First-principles data

| Crystal | Space group | Theory | Result |
|---|---|---|---|
| Lu₂Rh₁₄In₃ | R-3m, #166 | r²SCAN | net moment 0.26 μB per atom |
| CaLuCuSe₃ | Cmcm, #63 | HSE06 | volume 22.8 Å³ per atom |